rev-vdW-DF2 gives COOH on CH2CHCH2/Mo(110) at a precoverage of 2.7 CH2CHCH2/nm² (simulation cell of 1.12 nm² in the surface plane) a shortest adsorbate-to-substrate O–Mo bond distance of 2.15 Å, a shortest adsorbate-to-substrate C–Mo bond distance of 2.12 Å, a maximum O-C bond length within the adsorbate of 1.39 Å and an O–H bond length in the adsorbate of 0.98 Å.